DFT results

We ran PBE+D3(BJ) on trigonal ordered Ta0.5Nb0.5S2 (P-3m1, #164) (uniaxially strained by +1.2% along [1-100]) and found that its density of states within about 0.4 eV of the Fermi energy is 0.479 states/eV per atom, its energy difference ΔE with respect to the unstrained lattice is 1.193 meV/atom and its uniaxial tensile stress (negative in compression) is 1.889 GPa.

When monoclinic HfW2TiO8 (P2/m, #10) (+1.2% isotropic strain within the (001) plane) is calculated with GGA-PBEsol, the density of states within about 0.4 eV of the Fermi energy is 0.548 states/eV per atom, the energy difference ΔE with respect to the unstrained lattice is 2.490 meV/atom and the average in-plane stress (tensile positive) is 3.050 GPa.

In experiments on FePd (CuAuI type, P4/mmm), the ordered moment is 2.85 μB (for Fe). When rhombohedral iron palladium (R-3m, #166) (magnetic moments reversed on every other (0001) plane) is calculated with GGA-PBEsol, the density of states within about 0.4 eV of the Fermi energy is 1.082 states/eV per atom, the largest local magnetic moment (spin contribution) is 2.819 μB and the energy difference E − E(FM start) is 25.89 meV per Fe atom.

We ran AM05 on orthorhombic TiPtSi (Pnma, #62) (same cell size and shape as ZrPtSi) and found that its density of states within about 0.4 eV of the Fermi energy is 0.545 states/eV per atom.

When orthorhombic Sr2Cu3InO7 (Pmmm, #47) is calculated with GGA-PBEsol, the density of states within about 0.4 eV of the Fermi energy is 0.291 states/eV per atom.

We ran AM05 on TiCo6Ge4Si2 (P-6m2) and found that its density of states within about 0.4 eV of the Fermi energy is 0.756 states/eV per atom.

When monoclinic ordered PtGe0.375Si0.625 (Pm, #6) is calculated with GGA-PBEsol, the density of states within about 0.4 eV of the Fermi energy is 0.273 states/eV per atom.

When orthorhombic PdCo3GeSi (Pmma, #51) is calculated with GGA-PBEsol, the density of states within about 0.4 eV of the Fermi energy is 0.958 states/eV per atom, the electron spin polarization in an energy window around E_F is -22.36 % and the largest local magnetic moment (spin contribution) is 1.065 μB.

We ran GGA-PBE on orthorhombic Pb3HfNb2O9 (Cmmm, #65) and found that its density of states within about 0.4 eV of the Fermi energy is 0.322 states/eV per atom.

We ran WC on tetragonal Co7PtPd6 (P4/mmm, #123) (at 4 GPa) and found that its density of states within about 0.4 eV of the Fermi energy is 1.190 states/eV per atom, its electron spin polarization in an energy window around E_F is -69.61 % and its largest local magnetic moment (spin contribution) is 1.889 μB.

We ran GGA-PBE on monoclinic Al3B5N4P4 (Cm, #8) (remark: doubtful: the average over energy may be far from the value at the Fermi level itself, and can even change the other way) and found that its density of states within about 0.4 eV of the Fermi energy is 0.141 states/eV per atom.

When trigonal W2NbCrN4 (P3m1, #156) ((0001)-plane biaxial strain: +2%, cell clamped out of plane) is calculated with r2SCAN+SOC, the density of states within about 0.4 eV of the Fermi energy is 0.505 states/eV per atom.